DFT results

| compound | symmetry | theory | incompressibility [GPa] |
|---|---|---|---|
| MgSnSe3 | R-3 | DFT (PBEsol) | 59 |
| orthorhombic Ti3MoRu4 | Pmmm, no. 47 | PET-MAD-S 1.6 (machine-learned potential) | 172 |
| trigonal TaNb3C2N2 | P3m1, no. 156 | DFT (PBEsol) | 315 |
| tetragonal Li2Al2SiGe | P-4m2, no. 115 | DFT (LDA) | 66 |
| rhombohedral CaAl2B2O7 | R32, no. 155 | MACE-MPA-0 (machine-learned potential) | 99 |
| trigonal Al4SeS3Cl4 | P3m1, no. 156 | PET-OMAD-S+D3(BJ) (machine-learned potential) | 29 |
| cubic LaNiBi | F-43m, no. 216 | DFT (PBEsol) | 81 |
| Nb3CuRh2 | C2/m | PET-OMat-S (machine-learned potential) | 197 |